Calculated properties

An added B atom (bonded to 2 Si at 1.94 to 1.97 Å and 1 Ge at 2.07 Å; 1.1 Å into the Si0.5Ge0.5 from the interface) at a Si dangling bond (backed by two Si and one Ge, a centre of the Pb family) with B in place of the Si (charge -1; spin moment 1 μB; 1.1 Å into the Si0.5Ge0.5 from the interface) in a stack of SiO₂ on strained Si₀.₅Ge₀.₅(001) lattice-matched in plane to Si was studied in HSE06 (remark: one small model of the interface; the alloy is an ordered stand-in), where its intrinsic-atomic-orbital (IAO) charge of B (ground state) equals -0.78 e.
The band of the antisymmetric N-C stretch of CH3 bonded to N (mixed with the skeletal bend at Al bonded to four N; one mode per cell) at the reacting site after the step SiMe3(NMe2) → SiMe3* + NMe2* on bare AlN(10-10) (0.9 nm² cell) was studied in r2SCAN+rVV10 (remark: the product may have lower forms), where its mean length of the stretching bonds equals 1.446 Å, its Cartesian force constant between the bond's two atoms (along the bond) equals 20.6 eV/Å² and its share of the named motion in the band equals 59 %.
A Hf atom (bonded to 4 Cl, and to 2 N of the surface) of intact adsorbed HfCl4 on amorphous Si₃N₄ (NH₂: 4.3 nm⁻², NH: 4.3 nm⁻²) (coverage 0.86 × 10¹⁴ cm⁻²) was studied in r2SCAN+rVV10 (remark: one small patch, and a learned potential made the glass; the surface is metastable, as it has a lower form), where its shortest bond length Hf-Cl equals 2.34 Å, its longest bond length Hf-Cl equals 2.45 Å, its shortest bond length Hf-N (to the surface) equals 2.32 Å, its longest bond length Hf-N (to the surface) equals 2.36 Å and its height above the adsorbate-free surface's top heavy atom equals 0.8 Å.
the reaction BBrI₂(g) + e⁻ → BBrI⁺(g) + I(g) + 2e⁻ was studied in r2SCAN-D4//ωB97X-D3(BJ) (remark: not checked against measurements), where its thermochemical threshold energy at 0 K equals 10.29 eV.
Within r2SCAN+rVV10, atomic O adsorbed on GaN(10-10), with one NH2 on each top Ga and one H on each top N (coverage 1.01 per nm²) (remark: at best metastable, as a reacted form is lower in r2SCAN+rVV10) is found to have a net Bader charge on the adsorbate of -0.76 e, a vacuum level shift on adsorption of 0.26 eV and a magnitude of the adsorbate's Hirshfeld spin moment of 0.00 μB.
Within r2SCAN+rVV10, the reaction Ru(tmm)(CO)3 → Ru(tmm)(CO)2* + CO* (Ru(tmm)(CO)3 = tricarbonyl(trimethylenemethane)ruthenium) at a full inhibitor layer of trimethylamine (bound by NMe3 → C3H8N* + ½ H2; 3.2 per nm²) on bare (0001) face of ruthenium (surface cell area 1.57 nm²) (remark: not checked against measurements; other bonds change too; the inhibitors move aside, over an unknown barrier) is found to have a reaction energy (from the separated reactants to the adsorbed products) of -1.98 eV.
The H–Si complex (Hᵢ–Si_Ga) in β-Ga₂O₃ in C2/m (charge 0, at a 4-fold site of Ga, C1 symmetry, atom: the defect's H, with 1 Si and 1 Ga as neighbours) was studied in r2SCAN, where its on-site force constant (stiffest axis, with all other atoms held) equals 13.4 eV/Å², its on-site force constant (middle axis, with all other atoms held) equals 9.61 eV/Å², its on-site force constant (softest axis, with all other atoms held) equals 5.06 eV/Å² and its harmonic zero-point energy with H less that with D equals 84 meV.
gaseous SiCl3Br (name: bromotrichlorosilane) was studied in binary-encounter-Bethe (BEB) theory on Hartree-Fock orbitals with an ωB97M-V threshold (remark: not checked against measurements), where its total electron-impact ionization cross section at 12 eV equals 0.195 Å², its total electron-impact ionization cross section at 15 eV equals 1.63 Å², its total electron-impact ionization cross section at 20 eV equals 5.35 Å², its total electron-impact ionization cross section at 30 eV equals 10.4 Å², its total electron-impact ionization cross section at 50 eV equals 14.3 Å² and its total electron-impact ionization cross section at 70 eV equals 15.0 Å².
The H–P complex (Hᵢ–P_Si) in Si₂N₂O in Cmc2₁ (charge -1, spin 1/2, about C1 symmetry, nucleus: O with 1 P at 1.63 Å and 1 Si at 1.64 Å, 1.63 Å from the atom with the most spin) was studied in r2SCAN on HSE06 geometries (remark: this charge is never the stable one), where its quadrupole coupling eQVzz/h of ¹⁷O equals -5.13 MHz and its net spin on the atom (in its Voronoi cell) equals 0.060 electrons.
Within transition-state theory on ωB97M-V//PBE0-D3(BJ), the gas-phase reaction RuCp2 + NH3 → RuCp(NH2) + CpH (remark: not checked against measurements; the saddle lies below the separated products; the barrier from the reactants' complex may be much higher) is found to have a log10 of the rate per molecule in s⁻¹ under 100 Pa of the co-reactant (200 °C) of -23.6, a log10 of the rate per molecule in s⁻¹ under 100 Pa of the co-reactant (300 °C) of -18.9 and a log10 of the rate per molecule in s⁻¹ under 100 Pa of the co-reactant (400 °C) of -15.5.
Within r2SCAN+rVV10, COS on the bare copper (111) surface (coverage 1.14 per nm², reacted: split into CO (on Cu) and S (on Cu), 1 S-C bond opened) (remark: this method missed its lab check; other products may be lower) is found to have a reactive adsorption energy from the gas (negative if exothermic) of -2.03 eV.
adsorbed H₂O on a fluorinated monoclinic HfO₂ (1̄11) surface carrying 18.3 F atoms per nm² (coverage 0.76 × 10¹⁴ cm⁻², molecular state) was studied in ωB97M-V//r2SCAN+rVV10 (remark: not checked against measurements; the surface is metastable, as it has a lower form; a bond of the surface opens), where its adsorption energy (negative if bound) equals -1.15 eV.
Si-doped o-HfO₂ (Pca2₁) at 6.25% of the cation sites, with the dopants layered in successive adjacent cation planes perpendicular to b (Hf₃₀Si₂O₆₄ supercell, zero stress) was studied in LDA (remark: linear only in small fields), where its mean static permittivity (at fixed strain) equals 22.5, its static permittivity along the long axis a (at fixed strain) equals 18.9, its static permittivity along b (at fixed strain) equals 24.1 and its static permittivity along the polar axis c (at fixed strain) equals 24.5.
An O atom (bonded to 2 Si at 1.63 to 1.65 Å with an angle of 131°; 3.0 Å from the defect's centre; 0.9 Å into the amorphous SiO2 from the interface at the Si face (0001) of 4H-SiC) at a regular C-C bond with added H (charge -1; 0.5 Å into the 4H-SiC from the interface at the Si face (0001) of 4H-SiC) in a stack of SiO₂ on 4H-SiC(0001) and (000-1) (model 4) was studied in r2SCAN ΔSCF on HSE06 geometries (remark: atoms' shifts narrowly missed their lab check; one small model of the interface; the named bond stays whole, and another breaks), where its core-level O 1s binding-energy shift (relative to the mean line inside the amorphous SiO2 without the defect) equals -1.27 eV.
Within RPBE//rev-vdW-DF2, the reaction H2* + F* → HF* + H* on Mo(110) precovered with 8.0 O per nm² (supercell area of 1.12 nm²) (remark: not checked against measurements) is found to have a reaction energy (each species adsorbed separately) of 0.43 eV.
PH₃ adsorbed on W(110)-(2×1)-O with 0.5 ML O in threefold hollows (coverage 0.88 × 10¹⁴ cm⁻², molecular state) was studied in r2SCAN+rVV10 (remark: at best metastable, as a reacted form is lower in r2SCAN+rVV10), where its shortest bond from adsorbate P to surface W equals 2.49 Å and its largest change in P-H bond length on adsorption equals -0.010 Å.